{"compound": "V3Nb7", "space_group": "C2/m", "method": "r2SCAN+rVV10", "N(E) within ~0.2 eV of EF [states/eV per atom]": 1.474}